compound; space group; functional; remark; mixing energy relative to SrSiS₃ and SrGeS₃ in the Pm3̄m structure [meV/atom]
Sr₂SiGeS₆; Fm3̄m; WC; doubtful: the cell and its end members may not have kept one structure; -12.86